DFT results

HSE12s predicts that InB3N3Sb [Cm] (remark: doubtful: it relaxed to a cell whose proportions differ from the given one's by over 8%) has a theoretical energy band gap of 0.0 eV.

HISS gives the iron boride Fe3B [Pnma] (+2% (010) biaxial strain) a theoretical energy band gap of 0.0 eV.

r²SCAN predicts that intermetallic NbFeGa5 [P4/mmm] has a theoretical energy band gap of 0.0 eV.

GGA-PBEsol predicts that the lanthanum iron oxide La3FeO6 [Cmc21] (collinear AFM, moments changing sign from one (001) plane to the next) has a theoretical energy band gap of 1.6 eV.